First-principles data

Task: estimate the PET-OMat-S (machine-learned potential) result for Zr5In3 (space group Cmmm) (in the unit cell of Ti5In3).
Answer: lowest zone-center optical phonon frequency (negative if imaginary) 87.92 1/cm

Q: What does r2SCAN give for ilmenite-type ZnTiO3 (space group R-3) (+1.2% biaxial strain in the (0001) plane)?
A: The static dielectric constant ε0 is 26.5.
In experiments on unstrained ZnTiO3 (R-3), the static permittivity is 19 (ceramic, at 10 GHz).

Task: estimate the HSE06 result for WRuPtNi (space group Pmmm).
Answer: computed bandgap energy 0.00 eV

Task: estimate the HSEsol result for Sc2ZnAl (space group Fm-3m).
Answer: electronic density of states near the Fermi level (within about 0.2 eV) 0.409 states/eV per atom and ⟨vF⟩ 5.090 10⁵ m/s

Task: estimate the SevenNet-l3i5+D3(BJ) (machine-learned potential) result for InAlO3 (space group Cmc21).
Answer: G_VRH 38.56 GPa, E_Hill 96.28 GPa and polycrystalline Poisson's ratio ν (Hill average) 0.248

Task: estimate the PBEsol result for BaSr3Cl4Br4 (space group I4mm).
Answer: G_VRH 12.27 GPa, E_Hill 32.80 GPa, largest normal-mode wavenumber at the simulation cell's Brillouin-zone center 181.8 1/cm, ΔH_mix relative to SrClBr (P4/nmm) and BaClBr (P4/nmm) 4.431 meV/atom, polycrystalline Poisson's ratio ν (Hill average) 0.337 and longitudinal sound speed in the polycrystalline material 3.596 km s⁻¹

Task: estimate the M06-SX result for Ba2BiSbO6 (space group C2/m).
Answer: computed minimum direct band gap 4.424 eV

Q: What does PBEsol give for FeRu3Ga12 (space group Amm2) (+1.2% (001) biaxial strain) (remark: without LO-TO splitting)?
A: The maximum zone-center phonon frequency (no LO-TO splitting) is 333 1/cm.